Bi3Mg2Nb3O14 (R-3m)
functional: r²SCAN
B/G: 1.93
speed of longitudinal sound waves: 6.23 km s⁻¹
shear-wave speed c_s: 3.45 km s⁻¹
mean acoustic wave velocity: 3.84 km s⁻¹
Debye temperature: 489 K
amorphous limit of the lattice thermal conductivity: 1.3 W m⁻¹ K⁻¹

Bi2PTi6 (P-62m, hexagonal)
functional: r²SCAN
remark: metallic, and in good metals electrons carry most of the heat
B/G: 2.31
speed of longitudinal sound waves: 4.96 km s⁻¹
shear-wave speed c_s: 2.60 km s⁻¹
mean acoustic wave velocity: 2.91 km s⁻¹
Debye temperature: 329 K
amorphous limit of the lattice thermal conductivity: 0.82 W m⁻¹ K⁻¹

LaPdRuSi2 (I-4m2, tetragonal)
functional: r²SCAN
remark: metallic, and in good metals electrons carry most of the heat
B/G: 1.61
speed of longitudinal sound waves: 5.61 km s⁻¹
shear-wave speed c_s: 3.27 km s⁻¹
mean acoustic wave velocity: 3.63 km s⁻¹
Debye temperature: 413 K
amorphous limit of the lattice thermal conductivity: 0.99 W m⁻¹ K⁻¹

CrN2Sr (P2_1/c, monoclinic)
functional: r²SCAN
B/G: 3.30
speed of longitudinal sound waves: 5.25 km s⁻¹
shear-wave speed c_s: 2.44 km s⁻¹
mean acoustic wave velocity: 2.75 km s⁻¹
Debye temperature: 333 K
amorphous limit of the lattice thermal conductivity: 0.93 W m⁻¹ K⁻¹